Computed values

| Crystal | Space group | Theory | Remark | Formation energy [eV per atom] |
|---|---|---|---|---|
| CoNi3Pt4Se16 | P1 | PET-OMat-S (machine-learned potential) | doubtful: it includes the strain energy of another functional's geometry | -0.33 |